## CsAg2YBr6 [R3]
r²SCAN+rVV10 results
average QTAIM atomic volume of Cs: 38.5 Å3
average QTAIM atomic volume of Ag: 20.9 Å3
average QTAIM atomic volume of Y: 15.2 Å3
average QTAIM atomic volume of Br: 36.8 Å3

## rhombohedral GaZn2La4 [R-3m]
r2SCAN results
average QTAIM atomic volume of La: 28.6 Å3
average QTAIM atomic volume of Zn: 30.0 Å3
average QTAIM atomic volume of Ga: 28.4 Å3

## tetragonal Ag3ZrMg2 [P4/mmm]
r2SCAN results
average QTAIM atomic volume of Mg: 6.3 Å3
average QTAIM atomic volume of Zr: 16.8 Å3
average QTAIM atomic volume of Ag: 27.6 Å3

## monoclinic Nb2Ta4Si3C3 [C2/c]
r2SCAN results
average QTAIM atomic volume of Ta: 12.8 Å3
average QTAIM atomic volume of Nb: 12.7 Å3
average QTAIM atomic volume of Si: 18.1 Å3
average QTAIM atomic volume of C: 11.4 Å3

## Ac2ScMoO6 [P21/c]
r²SCAN+U results
average QTAIM atomic volume of Sc: 8.1 Å3
average QTAIM atomic volume of Ac: 20.8 Å3
average QTAIM atomic volume of Mo: 11.9 Å3
average QTAIM atomic volume of O: 13.1 Å3

## cubic Co4HfMg [F-43m]
r2SCAN results
average QTAIM atomic volume of Mg: 5.3 Å3
average QTAIM atomic volume of Hf: 14.5 Å3
average QTAIM atomic volume of Co: 15.0 Å3

## monoclinic AuCs6Br3F2 [C2/m]
r²SCAN+rVV10 results
average QTAIM atomic volume of Cs: 38.6 Å3
average QTAIM atomic volume of Au: 44.5 Å3
average QTAIM atomic volume of Br: 46.6 Å3
average QTAIM atomic volume of F: 20.5 Å3

## orthorhombic NaAgC5O5·2H2O [Pbcm]
r²SCAN+rVV10 results
average QTAIM atomic volume of Na: 8.1 Å3
average QTAIM atomic volume of Ag: 19.4 Å3
average QTAIM atomic volume of H: 1.9 Å3
average QTAIM atomic volume of C: 6.7 Å3
average QTAIM atomic volume of O: 16.9 Å3

## orthorhombic Zn5Co2La [Immm]
r2SCAN results
average QTAIM atomic volume of La: 22.3 Å3
average QTAIM atomic volume of Co: 15.3 Å3
average QTAIM atomic volume of Zn: 16.0 Å3

## orthorhombic Bi2Sr3O [Cmcm]
r²SCAN+rVV10 results
average QTAIM atomic volume of Sr: 20.7 Å3
average QTAIM atomic volume of Bi: 51.2 Å3
average QTAIM atomic volume of O: 18.9 Å3

## PbCl2-type BaBrCl [Pnma]
r²SCAN+rVV10 results
average QTAIM atomic volume of Ba: 27.1 Å3
average QTAIM atomic volume of Br: 36.0 Å3
average QTAIM atomic volume of Cl: 33.9 Å3

## MgNiAs [P4/nmm]
r2SCAN results
average QTAIM atomic volume of Mg: 6.0 Å3
average QTAIM atomic volume of Ni: 13.4 Å3
average QTAIM atomic volume of As: 26.8 Å3